DFT results

rev-vdW-DF2 run on AlI3/I-covered γ-TiAl(110) (Al-terminated, 6.6 I/nm²), surface cell area 1.37 nm² (remark: the surface itself rearranges; the layer rearranges into a higher form than its reference, and a lower one may exist; an adsorbed state may be short-lived; may include a further rebuilding of the surface) finished: Bader net charge Q_ads = -1.02 e, ΔΦ (after minus before adsorption) = 0.08 eV, wavenumber of the stiffest harmonic adsorbate mode = 305 cm-1
rev-vdW-DF2 run on atomic Cl on Al–Rh-terminated RhAl(110) in the presence of 6.9 adsorbed Al(CH3) per nm², surface cell area 1.01 nm² (remark: the layer rearranges into a higher form than its reference, and a lower one may exist) finished: Bader net charge Q_ads = -0.83 e, ΔΦ (after minus before adsorption) = 0.48 eV, wavenumber of the stiffest harmonic adsorbate mode = 250 cm-1
rev-vdW-DF2 run on Al(N(CH3)2)Cl fragment adsorbed on the aluminum-terminated (10-11) surface of Ni2Al3 finished: Bader net charge Q_ads = -0.68 e, change in work function due to adsorption of one adsorbate per 1.21 nm² = 0.31 eV, wavenumber of the stiffest harmonic adsorbate mode = 2992 cm-1
r2SCAN+rVV10 run on NO on a suspended single layer of WSe2, not dissociated, surface concentration 0.66E14 cm-2 finished: sum of the net atomic Bader charges over the adsorbate = -0.03 e, VL shift upon adsorption = 0.00 eV, absolute Hirshfeld spin moment of the adsorbate = 0.98 μB
rev-vdW-DF2 run on PF3 adsorbed on Ru/Si-terminated CsCl-type RuSi(110) precovered with 12.3 Si per nm², surface cell area 0.97 nm² finished: Bader net charge Q_ads = -1.24 e, ΔΦ (after minus before adsorption) = 0.51 eV, wavenumber of the stiffest harmonic adsorbate mode = 818 cm-1
rev-vdW-DF2 run on Ru(MeCp)2 adsorbed on Ru(0001) precovered with 10.1 H per nm², 1.59 nm² cell (remark: the search may have missed a lower arrangement of the layer) finished: Bader net charge Q_ads = 0.06 e, ΔΦ (after minus before adsorption) = -1.30 eV, wavenumber of the stiffest harmonic adsorbate mode = 3149 cm-1
rev-vdW-DF2 run on CCH2CHCCCHCHC adsorbed on the Ir (100) facet finished: Bader net charge Q_ads = -0.88 e, change in work function due to adsorption of one adsorbate per 1.19 nm² = -1.10 eV, wavenumber of the stiffest harmonic adsorbate mode = 3053 cm-1
r2SCAN+rVV10 run on N2H4 on fluorinated β-Ga2O3(010) (2.9 terminal F and 8.7 bridging F per nm²), not dissociated, surface concentration 0.73E14 cm-2 (remark: the surface is metastable, as it has a lower form; a bond of the surface opens) finished: sum of the net atomic Bader charges over the adsorbate = 0.26 e, VL shift upon adsorption = -0.45 eV
r2SCAN+rVV10 run on MeOH adsorbed on fluorinated rutile GeO2(110), with 5.6 terminal F and 5.6 bridging F per nm², not dissociated, surface concentration 0.93E14 cm-2 (remark: the gap nearly closes, so it's sensitive to the cell and method) finished: sum of the net atomic Bader charges over the adsorbate = 0.04 e, VL shift upon adsorption = -0.30 eV
rev-vdW-DF2 run on SiH2I2 adsorbate on a tetragonal WSi2(112) slab with Si termination and a pre-existing W adlayer of 18.5 atoms nm⁻², surface cell area 1.24 nm² (remark: an adsorbed state may be short-lived; it may split as it lands; the layer is metastable) finished: Bader net charge Q_ads = -0.22 e, ΔΦ (after minus before adsorption) = -0.58 eV, wavenumber of the stiffest harmonic adsorbate mode = 2131 cm-1
r2SCAN+rVV10 run on InMe3 adsorbed on fluorinated wurtzite ZnO(0001), with 5.6 bridging F per nm², not dissociated, surface concentration 0.92E14 cm-2 (remark: the slab has an unscreened polarization field; at best metastable, as a reacted form is lower in r2SCAN+rVV10; a bond of the surface opens) finished: sum of the net atomic Bader charges over the adsorbate = 0.41 e, VL shift upon adsorption = -0.36 eV
rev-vdW-DF2 run on SiH2Cl2 adsorbed on Si-terminated CoSi2(111) precovered with 1.3 iPr-amd per nm², 1.49 nm² cell, iPr-amd: N,N'-diisopropylacetamidinate finished: Bader net charge Q_ads = -0.02 e, ΔΦ (after minus before adsorption) = 0.05 eV, wavenumber of the stiffest harmonic adsorbate mode = 2213 cm-1